We ran optB88-vdW//r²SCAN+rVV10 on bis(ethylcyclopentadienyl)ruthenium adsorbed on a full inhibitor layer of dichlorodimethylsilane (bound by SiMe2Cl2 + H* → SiC2H6Cl* + HCl; 2.8 per nm²) on a-SiO2 with a surface OH coverage of 4.1 per nm² (lateral cell area: 1.45 nm²) (remark: not checked against measurements; one patch of a glass that a learned potential made; the slab has a lower form) and found that its E_ads of the molecule (negative = bound) is -0.84 eV.